Computed values

According to r2SCAN+rVV10, tetragonal Ba2Ca2BiSbN in I4mm has an average Bader volume of Ba of 30.3 Å^3, an average Bader volume of Ca of 14.2 Å^3, an average Bader volume of Bi of 54.6 Å^3, an average Bader volume of Sb of 53.7 Å^3 and an average Bader volume of N of 20.4 Å^3. According to r2SCAN, orthorhombic FeRh6Zn5 in Immm has a (ρλ)_max (worst transport axis) of 16.7 ×10⁻¹⁶ Ω m².